Calculations on gallium nitride (#186) (wurtzite, uniaxial tension along [10$\bar{1}$1], all other stress components relaxed) with r2SCAN meta-GGA yield an ε$_{trans}$ along [$\bar{1}$2$\bar{1}$0] at ε$_{axial}$ = +15% of -1.7 %, an ε$_{trans}$ along [$\bar{1}$2$\bar{1}$0] at ε$_{axial}$ = +17.5% of -1.7 % and an ε$_{trans}$ along [$\bar{1}$2$\bar{1}$0] at ε$_{axial}$ = +18.8% of -1.6 %.
With DFT (PBEsol), we obtain for wurtzite Al0.67Sc0.33N with compensating vacancies on 2.08% of the cation sites and compensating vacancies on 2.08% of the N sites (stress-free, one quasi-random Al31Sc16N47 cell, uniform polarization reversal through the layered hexagonal structure) (remark: the same calculation in r2SCAN+rVV10 missed its lab check; real films switch at far lower fields) a homogeneous-switching coercive field from the path's steepest slope, forward of 6.7 MV/cm and a backward intrinsic coercive field (maximum-slope estimate from the switching path) of 7.2 MV/cm.
Calculations on the gas-phase dissociative electron attachment e⁻ + SnH(NMe2) → Sn(NMe2) + H⁻ with PBE0-D3(BJ)//ωB97X-D3(BJ) (remark: not checked against measurements) yield a thermodynamic threshold (T = 0 K) of 2.03 eV.
Calculations on the aqueous oxidation of the Si-H bond of Si(OH)-H on an edge of a ten-atom cage cut from silicon and capped with H, as on a (100) face (a cluster model of silicon) by H2O2 (reactants plus 3 explicit H2O, etchant conc. 1 M, multistep oxidative route) with PBE0-D3(BJ)/SMD//B3LYP-D4 (remark: this method missed its lab check; the change with temperature is unreliable) yield a per-bond log10 TST rate (rate in s⁻¹) for 1 M etchant at T = 80 °C of -4.1.
Calculations on the gas-phase reaction Sb(NEtMe)3 → Sb(NHMe)(NEtMe)2 + C2H4 with r²SCAN-D4//PBE0-D3(BJ) (remark: not checked against measurements) yield an enthalpy of reaction at 298 K of 83.8 kJ/mol.
With HSE06 on r²SCAN geometries, we obtain for an O atom (bonded to 1 In, 1 Ga and 1 Zn; 3.70 Å from the defect) at an O vacancy holding two H (charge +2; as one H on metal and a hydroxyl; the missing O was bonded to 2 In and 1 Ga; nearest metals Ga at 1.7 Å, In at 2.0 Å, In at 2.4 Å, Ga at 3.3 Å and Zn at 3.8 Å) in InGaZnO$_{4}$ (amorphous, low density, 4.75 g/cm³) (remark: such values missed their lab check; a learned potential made the glass) a ¹⁷O QCC (C_Q) of 5.97 MHz.
With transition-state theory on ωB97M-V//r²SCAN+rVV10, we obtain for the reaction O-H* + AlMe2(OiPr) → O-AlMe(OiPr)* + CH4 (AlMe2(OiPr) = isopropoxodimethylaluminium) at a full inhibitor layer of (dimethylamino)trimethylsilane (bound by SiMe3(NMe2) + H* → SiC3H9* + C2H7N; 2.8 per nm²) on amorphous SiO2 with 4.1 OH per nm² (1.45 nm² cell, gas at 10 Pa) (remark: not checked against measurements; one patch of a glass that a learned potential made; the slab has a lower form; with estimated vibrations) a log10 of the site-normalized net reaction rate in s⁻¹ at 150 °C, with competing channels neglected of -6.2, a log10 of the site-normalized net reaction rate in s⁻¹ at 250 °C, with competing channels neglected of -5.8 and a log10 of the site-normalized net reaction rate in s⁻¹ at 350 °C, with competing channels neglected of -5.5.
Calculations on gaseous In(O)H (name: hydridooxoindium) with ωB97M-V without VV10//ωB97X-D3(BJ) yield a dipole moment of 5.21 D.